Relaxed structures from a DFT study of these cases:
- atomic Cl on the N-terminated ε-TaN(10-11) surface; 1.2 Cl atoms/nm²
- subsurface interstitial Cl under the N-terminated ε-TaN(10-11) surface; 1.2 Cl atoms/nm²

They can include metastable forms, forms that only their symmetry keeps from distorting, and reference structures, such as a clean host or a free molecule. Many lattices were held, and may come from another functional. Learned potentials proposed many of the starting structures, and made any amorphous part.

A slab (1 Cl, 45 N and 45 Ta atoms), relaxed in rev-vdW-DF2 with the first 33 atoms held:
91
Lattice="9.488 0 0 -3.4012 8.8574 0 0 0 25.2" pbc="T T F"
N 0.359 2.33 5.5
N 5.551 5.282 5.5
N 1.255 8.235 5.5
Ta 6.535 0.306 6.053
Ta 2.239 3.258 6.053
Ta -2.057 6.211 6.053
Ta 0.359 0.523 6.462
N 7.238 2.316 6.462
Ta 5.551 3.475 6.462
N 2.942 5.268 6.462
Ta 1.254 6.428 6.462
N -1.355 8.221 6.462
Ta 3.671 0.74 6.87
Ta -0.625 3.692 6.87
Ta 4.566 6.645 6.87
N 3.864 2.828 7.423
N -0.433 5.78 7.423
N 4.759 8.732 7.423
N 5.551 0.68 7.949
N 1.254 3.633 7.949
N 6.446 6.585 7.949
Ta 7.431 1.608 8.502
Ta 3.134 4.561 8.502
Ta -1.162 7.513 8.502
N 2.942 0.666 8.91
Ta 1.254 1.825 8.91
N -1.355 3.619 8.91
Ta 6.446 4.778 8.91
N 3.837 6.571 8.91
Ta 2.15 7.73 8.91
Ta 4.566 2.043 9.318
Ta 0.27 4.995 9.318
Ta 5.462 7.948 9.318
N -0.429 1.179 9.877
N 4.764 4.131 9.878
N 0.466 7.084 9.876
N 6.446 1.98 10.407
N 2.15 4.932 10.403
N -2.147 7.885 10.405
Ta -0.266 8.821 10.95
Ta 8.328 2.915 10.952
Ta 4.034 5.868 10.951
Ta 6.452 0.176 11.361
N 3.837 1.972 11.366
Ta 2.152 3.128 11.358
N -0.459 4.924 11.37
Ta -2.143 6.08 11.36
N 4.735 7.877 11.367
Ta 0.271 0.397 11.775
Ta 5.467 3.349 11.78
Ta 1.169 6.301 11.77
N 0.465 2.489 12.323
N 5.663 5.437 12.327
N 1.36 8.394 12.318
N 2.151 0.331 12.849
N 3.049 6.241 12.844
N 7.349 3.287 12.859
Ta 4.028 1.266 13.415
Ta -0.266 4.215 13.427
Ta 4.93 7.169 13.42
N 9.033 0.314 13.816
Ta 7.353 1.48 13.817
N 4.74 3.273 13.821
Ta 3.055 4.43 13.797
N 0.439 6.22 13.795
Ta -1.25 7.377 13.81
Ta 1.16 1.692 14.229
Ta 6.361 4.652 14.238
Ta 2.057 7.604 14.221
N 1.366 3.784 14.749
N 5.654 0.837 14.757
N 6.537 6.74 14.764
N 3.036 1.593 15.285
N -1.224 4.555 15.337
N 3.938 7.505 15.294
Ta 4.936 2.637 15.903
Ta 0.69 5.597 15.853
Ta 5.851 8.539 15.897
N 5.582 4.621 16.24
Ta 3.876 5.659 16.218
Ta -0.415 8.604 16.217
N 0.437 1.678 16.297
Ta 8.167 2.685 16.291
N 1.335 7.583 16.279
Ta 6.376 0.128 16.555
Ta 2.092 3.08 16.551
Ta -2.195 6.008 16.618
N 6.474 2.004 17.135
N 2.216 4.978 17.12
N -2.054 7.924 17.12
Cl -1.525 4.472 18.418

A slab (1 Cl, 45 N and 45 Ta atoms), relaxed in rev-vdW-DF2 with the first 33 atoms held:
91
Lattice="9.488 0 0 -3.4012 8.8574 0 0 0 25.2" pbc="T T F"
N 0.359 2.33 5.5
N 5.551 5.282 5.5
N 1.255 8.235 5.5
Ta 6.535 0.306 6.053
Ta 2.239 3.258 6.053
Ta -2.057 6.211 6.053
Ta 0.359 0.523 6.462
N 7.238 2.316 6.462
Ta 5.551 3.475 6.462
N 2.942 5.268 6.462
Ta 1.254 6.428 6.462
N -1.355 8.221 6.462
Ta 3.671 0.74 6.87
Ta -0.625 3.692 6.87
Ta 4.566 6.645 6.87
N 3.864 2.828 7.423
N -0.433 5.78 7.423
N 4.759 8.732 7.423
N 5.551 0.68 7.949
N 1.254 3.633 7.949
N 6.446 6.585 7.949
Ta 7.431 1.608 8.502
Ta 3.134 4.561 8.502
Ta -1.162 7.513 8.502
N 2.942 0.666 8.91
Ta 1.254 1.825 8.91
N -1.355 3.619 8.91
Ta 6.446 4.778 8.91
N 3.837 6.571 8.91
Ta 2.15 7.73 8.91
Ta 4.566 2.043 9.318
Ta 0.27 4.995 9.318
Ta 5.462 7.948 9.318
N -0.428 1.179 9.878
N 4.763 4.13 9.878
N 0.466 7.085 9.877
N 6.445 1.981 10.405
N 2.149 4.932 10.405
N -2.147 7.885 10.408
Ta 8.327 2.915 10.95
Ta 4.031 5.866 10.949
Ta -0.265 8.821 10.952
Ta 6.451 0.177 11.361
N 3.838 1.972 11.373
Ta 2.154 3.129 11.361
N -0.459 4.925 11.364
Ta -2.146 6.078 11.359
N 4.734 7.876 11.364
Ta 0.275 0.398 11.777
Ta 5.463 3.346 11.775
Ta 1.167 6.304 11.772
N 0.469 2.49 12.325
N 5.656 5.436 12.323
N 1.361 8.399 12.324
N 7.342 3.291 12.847
N 3.049 6.236 12.849
N 2.157 0.337 12.859
Ta 4.032 1.268 13.433
Ta -0.271 4.224 13.413
Ta 4.93 7.172 13.41
N 9.042 0.319 13.819
Ta 7.355 1.48 13.801
N 4.733 3.26 13.819
Ta 3.054 4.429 13.813
N 0.444 6.219 13.807
Ta -1.238 7.381 13.813
Ta 1.167 1.699 14.231
Ta 6.342 4.643 14.233
Ta 2.056 7.602 14.223
N 1.35 3.792 14.748
N 5.67 0.843 14.762
N 6.549 6.739 14.763
N -1.265 4.566 15.287
N 3.933 7.504 15.265
N 3.054 1.596 15.365
Ta 5 2.603 15.888
Ta 0.661 5.572 15.889
Ta 5.841 8.532 15.889
Ta 8.204 2.728 16.224
Ta 3.889 5.682 16.223
Ta -0.409 8.569 16.224
N 0.423 1.659 16.273
N 5.614 4.607 16.302
N 1.347 7.572 16.286
Ta 6.421 0.108 16.558
Ta 2.001 3.068 16.605
Ta -2.229 6.033 16.566
N 6.584 2.004 17.122
N 2.248 4.998 17.103
N -2.069 7.922 17.125
Cl 3.59 2.25 18.284

A slab (1 Cl, 45 N and 45 Ta atoms), relaxed in rev-vdW-DF2 with the first 33 atoms held:
91
Lattice="9.488 0 0 -3.4012 8.8574 0 0 0 25.2" pbc="T T F"
N 0.359 2.33 5.5
N 5.551 5.282 5.5
N 1.255 8.235 5.5
Ta 6.535 0.306 6.053
Ta 2.239 3.258 6.053
Ta -2.057 6.211 6.053
Ta 0.359 0.523 6.462
N 7.238 2.316 6.462
Ta 5.551 3.475 6.462
N 2.942 5.268 6.462
Ta 1.254 6.428 6.462
N -1.355 8.221 6.462
Ta 3.671 0.74 6.87
Ta -0.625 3.692 6.87
Ta 4.566 6.645 6.87
N 3.864 2.828 7.423
N -0.433 5.78 7.423
N 4.759 8.732 7.423
N 5.551 0.68 7.949
N 1.254 3.633 7.949
N 6.446 6.585 7.949
Ta 7.431 1.608 8.502
Ta 3.134 4.561 8.502
Ta -1.162 7.513 8.502
N 2.942 0.666 8.91
Ta 1.254 1.825 8.91
N -1.355 3.619 8.91
Ta 6.446 4.778 8.91
N 3.837 6.571 8.91
Ta 2.15 7.73 8.91
Ta 4.566 2.043 9.318
Ta 0.27 4.995 9.318
Ta 5.462 7.948 9.318
N -0.429 1.18 9.877
N 4.763 4.132 9.878
N 0.466 7.083 9.878
N 6.446 1.98 10.408
N 2.149 4.933 10.405
N -2.147 7.885 10.405
Ta 4.03 5.868 10.95
Ta -0.265 8.819 10.949
Ta 8.327 2.917 10.953
Ta 6.447 0.173 11.359
N 3.839 1.971 11.364
Ta 2.154 3.129 11.361
N -0.458 4.925 11.374
Ta -2.142 6.081 11.361
N 4.732 7.877 11.364
Ta 0.272 0.399 11.771
Ta 5.466 3.351 11.777
Ta 1.166 6.299 11.776
N 0.466 2.495 12.324
N 5.661 5.443 12.324
N 1.36 8.388 12.323
N 2.154 0.332 12.848
N 3.046 6.243 12.847
N 7.348 3.29 12.858
Ta 4.035 1.267 13.409
Ta -0.265 4.221 13.434
Ta 4.921 7.176 13.412
N 9.036 0.314 13.806
Ta 7.355 1.476 13.812
N 4.746 3.272 13.818
Ta 3.058 4.433 13.801
N 0.436 6.213 13.821
Ta -1.242 7.382 13.813
Ta 1.16 1.698 14.223
Ta 6.359 4.652 14.232
Ta 2.046 7.595 14.233
N 6.542 6.745 14.748
N 5.654 0.833 14.762
N 1.374 3.796 14.763
N 3.037 1.6 15.263
N 3.926 7.519 15.287
N -1.242 4.548 15.369
Ta 4.946 2.627 15.888
Ta 0.703 5.556 15.89
Ta 5.853 8.525 15.888
Ta 8.183 2.663 16.221
Ta 3.907 5.68 16.224
Ta -0.408 8.636 16.223
N 0.451 1.669 16.284
N 5.615 4.613 16.274
N 1.318 7.56 16.302
Ta 6.362 0.129 16.566
Ta 2.126 3.06 16.558
Ta -2.298 6.022 16.605
N 6.524 2.017 17.125
N 2.289 4.955 17.122
N -2.05 7.954 17.1
Cl -0.678 5.246 18.278

A slab (1 Cl, 45 N and 45 Ta atoms), relaxed in rev-vdW-DF2 with the first 33 atoms held:
91
Lattice="9.488 0 0 -3.4012 8.8574 0 0 0 25.2" pbc="T T F"
N 0.359 2.33 5.5
N 5.551 5.282 5.5
N 1.255 8.235 5.5
Ta 6.535 0.306 6.053
Ta 2.239 3.258 6.053
Ta -2.057 6.211 6.053
Ta 0.359 0.523 6.462
N 7.238 2.316 6.462
Ta 5.551 3.475 6.462
N 2.942 5.268 6.462
Ta 1.254 6.428 6.462
N -1.355 8.221 6.462
Ta 3.671 0.74 6.87
Ta -0.625 3.692 6.87
Ta 4.566 6.645 6.87
N 3.864 2.828 7.423
N -0.433 5.78 7.423
N 4.759 8.732 7.423
N 5.551 0.68 7.949
N 1.254 3.633 7.949
N 6.446 6.585 7.949
Ta 7.431 1.608 8.502
Ta 3.134 4.561 8.502
Ta -1.162 7.513 8.502
N 2.942 0.666 8.91
Ta 1.254 1.825 8.91
N -1.355 3.619 8.91
Ta 6.446 4.778 8.91
N 3.837 6.571 8.91
Ta 2.15 7.73 8.91
Ta 4.566 2.043 9.318
Ta 0.27 4.995 9.318
Ta 5.462 7.948 9.318
N -0.429 1.177 9.879
N 4.762 4.133 9.877
N 0.465 7.087 9.879
N 6.445 1.977 10.404
N 2.15 4.933 10.406
N -2.147 7.888 10.403
Ta 8.321 2.915 10.943
Ta 4.028 5.867 10.956
Ta -0.265 8.822 10.96
Ta 6.447 0.173 11.365
N 3.852 1.976 11.369
Ta 2.16 3.13 11.359
N -0.461 4.927 11.353
Ta -2.155 6.078 11.358
N 4.733 7.874 11.373
Ta 0.276 0.392 11.782
Ta 5.471 3.356 11.776
Ta 1.167 6.302 11.773
N 0.455 2.5 12.29
N 5.65 5.431 12.328
N 1.357 8.396 12.318
N 7.35 3.282 12.845
N 2.155 0.334 12.886
N 3.057 6.225 12.859
Ta 4.073 1.313 13.408
Ta -0.279 4.235 13.404
Ta 4.931 7.16 13.446
Ta -1.332 7.289 13.746
N 9.043 0.302 13.823
Ta 7.365 1.477 13.822
N 4.771 3.26 13.836
Ta 3.06 4.39 13.839
N 0.432 6.246 13.811
Ta 1.13 1.757 14.172
Ta 6.359 4.643 14.243
Ta 2.115 7.596 14.19
N 1.304 3.822 14.749
N 5.677 0.844 14.828
N 6.523 6.733 14.805
N -1.251 4.539 15.305
N 3.948 7.516 15.332
Cl -0.089 8.637 15.384
Ta 5.022 2.645 15.948
Ta 0.665 5.553 15.852
Ta 5.885 8.549 15.934
N 0.531 1.637 16.204
Ta 8.222 2.675 16.208
Ta 3.881 5.67 16.22
N 5.654 4.613 16.306
Ta 2.097 3.061 16.558
Ta -2.19 6.055 16.584
Ta 6.416 0.063 16.66
N 6.621 2.021 17.147
N 2.223 5.006 17.089
N -2.05 7.922 17.302
N 3.513 1.89 17.359
N 1.535 8.143 17.742
Ta -0.226 8.842 17.717

A slab (1 Cl, 45 N and 45 Ta atoms), relaxed in rev-vdW-DF2 with the first 33 atoms held:
91
Lattice="9.488 0 0 -3.4012 8.8574 0 0 0 25.2" pbc="T T F"
N 0.359 2.33 5.5
N 5.551 5.282 5.5
N 1.255 8.235 5.5
Ta 6.535 0.306 6.053
Ta 2.239 3.258 6.053
Ta -2.057 6.211 6.053
Ta 0.359 0.523 6.462
N 7.238 2.316 6.462
Ta 5.551 3.475 6.462
N 2.942 5.268 6.462
Ta 1.254 6.428 6.462
N -1.355 8.221 6.462
Ta 3.671 0.74 6.87
Ta -0.625 3.692 6.87
Ta 4.566 6.645 6.87
N 3.864 2.828 7.423
N -0.433 5.78 7.423
N 4.759 8.732 7.423
N 5.551 0.68 7.949
N 1.254 3.633 7.949
N 6.446 6.585 7.949
Ta 7.431 1.608 8.502
Ta 3.134 4.561 8.502
Ta -1.162 7.513 8.502
N 2.942 0.666 8.91
Ta 1.254 1.825 8.91
N -1.355 3.619 8.91
Ta 6.446 4.778 8.91
N 3.837 6.571 8.91
Ta 2.15 7.73 8.91
Ta 4.566 2.043 9.318
Ta 0.27 4.995 9.318
Ta 5.462 7.948 9.318
N 4.74 4.152 9.849
N -0.43 1.185 9.896
N 0.458 7.083 9.887
N 6.463 1.98 10.339
N 2.142 4.94 10.415
N -2.144 7.891 10.417
Ta 8.315 2.931 10.98
Ta 4.015 5.895 10.964
Ta -0.267 8.826 10.965
Ta 6.493 0.01 11.208
N 3.781 2.014 11.385
Ta 2.116 3.141 11.381
N -0.456 4.926 11.386
Ta -2.132 6.096 11.386
N 4.795 7.841 11.38
Ta 5.418 3.561 11.723
Ta 0.268 0.404 11.805
Ta 1.155 6.293 11.804
N 1.325 8.311 12.324
N 0.449 2.493 12.377
N 5.661 5.505 12.384
Cl 5.862 1.55 12.667
N 2.103 0.325 12.881
N 7.424 3.366 12.948
N 3.045 6.27 12.891
Ta -0.248 4.25 13.479
Ta 4.927 7.189 13.489
Ta 3.807 1.245 13.585
N 9.104 0.284 13.903
N 4.68 3.321 13.882
Ta 3.035 4.472 13.879
N 0.45 6.236 13.872
Ta -1.245 7.376 13.868
Ta 7.556 1.52 14.102
Ta 1.138 1.717 14.324
Ta 6.357 4.665 14.299
Ta 2.049 7.636 14.296
N 1.355 3.807 14.84
N 6.558 6.747 14.837
N 5.706 0.844 14.962
N 3.013 1.63 15.445
N -1.248 4.573 15.374
N 3.936 7.53 15.374
Ta 4.977 2.664 15.994
Ta 0.661 5.613 15.966
Ta 5.864 8.536 16.003
Ta 3.887 5.678 16.297
Ta -0.411 8.604 16.324
N 0.461 1.683 16.45
Ta 8.231 2.761 16.412
N 5.629 4.637 16.359
N 1.332 7.589 16.363
Ta -2.205 6.039 16.633
Ta 6.4 0.141 16.704
Ta 2.065 3.116 16.657
N 6.541 2.058 17.246
N 2.236 5.025 17.2
N -2.045 7.934 17.226

A slab (1 Cl, 45 N and 45 Ta atoms), relaxed in rev-vdW-DF2 with the first 33 atoms held:
91
Lattice="9.488 0 0 -3.4012 8.8574 0 0 0 25.2" pbc="T T F"
N 0.359 2.33 5.5
N 5.551 5.282 5.5
N 1.255 8.235 5.5
Ta 6.535 0.306 6.053
Ta 2.239 3.258 6.053
Ta -2.057 6.211 6.053
Ta 0.359 0.523 6.462
N 7.238 2.316 6.462
Ta 5.551 3.475 6.462
N 2.942 5.268 6.462
Ta 1.254 6.428 6.462
N -1.355 8.221 6.462
Ta 3.671 0.74 6.87
Ta -0.625 3.692 6.87
Ta 4.566 6.645 6.87
N 3.864 2.828 7.423
N -0.433 5.78 7.423
N 4.759 8.732 7.423
N 5.551 0.68 7.949
N 1.254 3.633 7.949
N 6.446 6.585 7.949
Ta 7.431 1.608 8.502
Ta 3.134 4.561 8.502
Ta -1.162 7.513 8.502
N 2.942 0.666 8.91
Ta 1.254 1.825 8.91
N -1.355 3.619 8.91
Ta 6.446 4.778 8.91
N 3.837 6.571 8.91
Ta 2.15 7.73 8.91
Ta 4.566 2.043 9.318
Ta 0.27 4.995 9.318
Ta 5.462 7.948 9.318
N -0.431 1.163 9.878
N 4.802 4.138 9.881
N 0.466 7.08 9.894
N 6.467 1.938 10.388
N 2.085 4.929 10.375
N -2.15 7.88 10.422
Ta 4.067 6.045 10.886
Ta 8.351 2.899 10.97
Ta -0.273 8.796 10.98
Ta 1.97 2.974 11.287
Ta 6.434 0.167 11.409
N 3.821 1.874 11.364
N -0.44 4.911 11.408
Ta -2.11 6.087 11.4
N 4.745 7.918 11.422
Ta 0.263 0.385 11.826
Ta 5.676 3.236 11.802
Ta 1.175 6.305 11.821
Cl 3.641 4.177 12.096
N 0.4 2.446 12.405
N 5.719 5.464 12.359
N 1.342 8.389 12.382
N 2.146 0.336 12.907
N 7.388 3.284 12.942
N 3.012 6.32 13.002
Ta 4.025 1.272 13.49
Ta -0.271 4.222 13.498
Ta 4.917 7.163 13.503
N 9.022 0.296 13.879
Ta 7.344 1.456 13.892
N 0.435 6.213 13.888
Ta -1.241 7.383 13.87
N 4.751 3.247 14.029
Ta 2.983 4.488 14.193
Ta 1.143 1.683 14.317
Ta 6.338 4.657 14.313
Ta 2.03 7.624 14.316
N 6.548 6.74 14.828
N 5.644 0.844 14.855
N 1.27 3.764 14.928
N 3.014 1.602 15.386
N -1.285 4.554 15.374
N 3.921 7.506 15.384
Ta 4.93 2.637 16.034
Ta 0.619 5.586 16.007
Ta 5.83 8.532 15.973
Ta 8.173 2.699 16.312
Ta -0.421 8.612 16.316
N 0.411 1.645 16.382
N 5.603 4.64 16.407
Ta 3.861 5.699 16.438
N 1.319 7.572 16.381
Ta -2.24 6.04 16.639
Ta 6.374 0.129 16.652
Ta 2.04 3.059 16.71
N 6.539 2.026 17.222
N -2.074 7.937 17.198
N 2.181 4.971 17.278

A slab (1 Cl, 45 N and 45 Ta atoms), relaxed in rev-vdW-DF2 with the first 33 atoms held:
91
Lattice="9.488 0 0 -3.4012 8.8574 0 0 0 25.2" pbc="T T F"
N 0.359 2.33 5.5
N 5.551 5.282 5.5
N 1.255 8.235 5.5
Ta 6.535 0.306 6.053
Ta 2.239 3.258 6.053
Ta -2.057 6.211 6.053
Ta 0.359 0.523 6.462
N 7.238 2.316 6.462
Ta 5.551 3.475 6.462
N 2.942 5.268 6.462
Ta 1.254 6.428 6.462
N -1.355 8.221 6.462
Ta 3.671 0.74 6.87
Ta -0.625 3.692 6.87
Ta 4.566 6.645 6.87
N 3.864 2.828 7.423
N -0.433 5.78 7.423
N 4.759 8.732 7.423
N 5.551 0.68 7.949
N 1.254 3.633 7.949
N 6.446 6.585 7.949
Ta 7.431 1.608 8.502
Ta 3.134 4.561 8.502
Ta -1.162 7.513 8.502
N 2.942 0.666 8.91
Ta 1.254 1.825 8.91
N -1.355 3.619 8.91
Ta 6.446 4.778 8.91
N 3.837 6.571 8.91
Ta 2.15 7.73 8.91
Ta 4.566 2.043 9.318
Ta 0.27 4.995 9.318
Ta 5.462 7.948 9.318
N -0.429 1.178 9.871
N 4.764 4.138 9.882
N 0.462 7.081 9.879
N 6.442 1.99 10.417
N 2.156 4.94 10.409
N -2.152 7.88 10.409
Ta 8.33 2.923 10.952
Ta 4.035 5.878 10.971
Ta -0.269 8.818 10.957
Ta 6.43 0.123 11.192
N -0.446 4.937 11.347
N 3.869 1.965 11.394
Ta 2.182 3.133 11.362
Ta -2.135 6.081 11.372
N 4.729 7.885 11.401
Ta 0.273 0.396 11.783
Ta 5.457 3.404 11.781
Ta 1.186 6.308 11.789
N 0.486 2.493 12.279
N 5.667 5.448 12.345
N 1.337 8.361 12.3
N 2.157 0.33 12.854
N 7.385 3.288 12.901
N 3.067 6.278 12.896
Ta -0.215 4.251 13.381
Cl 6.491 0.842 13.468
Ta 3.98 1.247 13.497
Ta 4.983 7.143 13.48
N 4.758 3.228 13.848
Ta 3.089 4.443 13.833
Ta -1.239 7.372 13.827
N 9.033 0.357 13.877
N 0.453 6.216 13.861
Ta 1.175 1.737 14.187
Ta 6.354 4.632 14.257
Ta 2.009 7.56 14.369
Ta 7.977 2.145 14.678
N 1.394 3.816 14.77
N 6.571 6.735 14.816
N 2.931 1.657 15.31
N -1.27 4.309 15.334
N 3.94 7.528 15.34
N 5.073 0.677 15.454
Ta 0.623 5.479 15.948
Ta 5.868 8.55 15.94
Ta 4.893 2.664 15.989
N 0.146 1.853 16.138
Ta -0.325 8.6 16.181
Ta 3.894 5.656 16.268
N 5.649 4.607 16.36
N 1.279 7.363 16.386
Ta 2.005 3.07 16.622
Ta -2.184 6.019 16.616
Ta 6.433 0.155 16.739
Ta 8.001 2.938 17.06
N -2.006 7.953 17.126
N 2.255 4.929 17.165
N 6.301 1.983 17.522

A slab (1 Cl, 45 N and 45 Ta atoms), relaxed in rev-vdW-DF2 with the first 33 atoms held:
91
Lattice="9.488 0 0 -3.4012 8.8574 0 0 0 25.2" pbc="T T F"
N 0.359 2.33 5.5
N 5.551 5.282 5.5
N 1.255 8.235 5.5
Ta 6.535 0.306 6.053
Ta 2.239 3.258 6.053
Ta -2.057 6.211 6.053
Ta 0.359 0.523 6.462
N 7.238 2.316 6.462
Ta 5.551 3.475 6.462
N 2.942 5.268 6.462
Ta 1.254 6.428 6.462
N -1.355 8.221 6.462
Ta 3.671 0.74 6.87
Ta -0.625 3.692 6.87
Ta 4.566 6.645 6.87
N 3.864 2.828 7.423
N -0.433 5.78 7.423
N 4.759 8.732 7.423
N 5.551 0.68 7.949
N 1.254 3.633 7.949
N 6.446 6.585 7.949
Ta 7.431 1.608 8.502
Ta 3.134 4.561 8.502
Ta -1.162 7.513 8.502
N 2.942 0.666 8.91
Ta 1.254 1.825 8.91
N -1.355 3.619 8.91
Ta 6.446 4.778 8.91
N 3.837 6.571 8.91
Ta 2.15 7.73 8.91
Ta 4.566 2.043 9.318
Ta 0.27 4.995 9.318
Ta 5.462 7.948 9.318
N -0.427 1.172 9.881
N 4.758 4.128 9.885
N 0.466 7.088 9.887
N 6.443 1.973 10.416
N 2.148 4.937 10.408
N -2.145 7.905 10.395
Ta 8.32 2.901 10.947
Ta 4.012 5.876 10.96
Ta -0.261 8.825 10.962
N -0.429 4.909 11.318
Ta -2.181 6.082 11.262
Ta 6.449 0.171 11.381
N 3.845 1.972 11.38
Ta 2.168 3.123 11.352
N 4.736 7.876 11.381
Ta 0.276 0.367 11.79
Ta 5.463 3.349 11.788
Ta 1.175 6.307 11.8
N 0.491 2.394 12.276
N 5.58 5.444 12.317
N 1.358 8.396 12.346
N 7.326 3.189 12.819
N 2.166 0.369 12.877
N 3.049 6.264 12.872
Ta 0.047 4.049 13.387
Ta 4.015 1.252 13.458
Cl -1.691 5.447 13.478
Ta 4.918 7.196 13.464
Ta 7.338 1.485 13.832
N 4.641 3.205 13.838
N 9.033 0.339 13.858
Ta 3.029 4.464 13.857
N 0.546 6.252 13.903
Ta -1.177 7.56 14.014
Ta 1.17 1.689 14.289
Ta 2.082 7.634 14.265
Ta 5.967 4.609 14.453
N 5.652 0.861 14.815
N 1.39 3.796 14.917
N 6.458 6.862 14.924
N 3.926 7.554 15.346
N 3.03 1.585 15.365
Ta 4.89 2.6 15.995
Ta 0.69 5.57 15.956
Ta 5.833 8.604 15.977
Ta 8.148 2.846 16.33
Ta 3.799 5.713 16.331
N 0.386 1.739 16.363
N 1.371 7.553 16.364
Ta -0.385 8.648 16.366
N 5.515 4.681 16.492
Ta 6.381 0.161 16.618
Ta 2.131 3.036 16.668
Ta -2.286 5.984 16.686
N -0.833 4.663 17.079
N 6.532 2.063 17.181
N 2.231 4.934 17.247
N -2.057 7.934 17.204

A slab (1 Cl, 45 N and 45 Ta atoms), relaxed in rev-vdW-DF2 with the first 33 atoms held:
91
Lattice="9.488 0 0 -3.4012 8.8574 0 0 0 25.2" pbc="T T F"
N 0.359 2.33 5.5
N 5.551 5.282 5.5
N 1.255 8.235 5.5
Ta 6.535 0.306 6.053
Ta 2.239 3.258 6.053
Ta -2.057 6.211 6.053
Ta 0.359 0.523 6.462
N 7.238 2.316 6.462
Ta 5.551 3.475 6.462
N 2.942 5.268 6.462
Ta 1.254 6.428 6.462
N -1.355 8.221 6.462
Ta 3.671 0.74 6.87
Ta -0.625 3.692 6.87
Ta 4.566 6.645 6.87
N 3.864 2.828 7.423
N -0.433 5.78 7.423
N 4.759 8.732 7.423
N 5.551 0.68 7.949
N 1.254 3.633 7.949
N 6.446 6.585 7.949
Ta 7.431 1.608 8.502
Ta 3.134 4.561 8.502
Ta -1.162 7.513 8.502
N 2.942 0.666 8.91
Ta 1.254 1.825 8.91
N -1.355 3.619 8.91
Ta 6.446 4.778 8.91
N 3.837 6.571 8.91
Ta 2.15 7.73 8.91
Ta 4.566 2.043 9.318
Ta 0.27 4.995 9.318
Ta 5.462 7.948 9.318
N -0.429 1.176 9.878
N 4.763 4.129 9.879
N 0.465 7.088 9.875
N 6.442 1.976 10.405
N 2.153 4.932 10.403
N -2.147 7.889 10.406
Ta 8.321 2.909 10.941
Ta 4.034 5.867 10.952
Ta -0.261 8.825 10.961
N -0.463 4.927 11.348
Ta 6.446 0.172 11.361
N 3.839 1.972 11.383
Ta 2.154 3.127 11.359
Ta -2.145 6.085 11.353
N 4.733 7.877 11.375
Ta 0.272 0.394 11.781
Ta 5.457 3.345 11.78
Ta 1.176 6.306 11.762
N 0.463 2.483 12.312
N 5.66 5.441 12.321
N 1.366 8.4 12.339
N 7.34 3.272 12.84
N 2.159 0.348 12.857
N 3.059 6.236 12.853
Ta -0.273 4.211 13.375
Ta 4.932 7.168 13.436
Ta 4.034 1.278 13.462
N 9.027 0.317 13.819
Ta 7.326 1.465 13.817
Ta 3.047 4.437 13.826
N 0.452 6.216 13.763
Ta -1.214 7.4 13.802
N 4.738 3.268 13.852
Ta 1.148 1.707 14.238
Ta 6.381 4.649 14.204
Ta 2.081 7.575 14.24
N 1.308 3.778 14.692
N 6.577 6.759 14.747
N 5.638 0.814 14.788
N -1.24 4.547 15.312
N 3.969 7.471 15.35
N 3.035 1.642 15.41
Ta 0.64 5.562 15.775
Ta 5.843 8.561 15.891
Ta 4.934 2.685 16.007
Ta 8.112 2.659 16.211
N 5.712 4.671 16.201
Ta -0.366 8.578 16.22
N 0.371 1.685 16.275
Ta 3.895 5.516 16.265
N 1.378 7.475 16.319
Ta -2.193 6.078 16.523
Ta 6.388 0.092 16.567
Ta 1.95 3.184 16.581
N -2.031 7.956 17.124
N 6.501 1.995 17.167
N 3.67 3.664 17.36
Cl 0.304 4.376 18.126
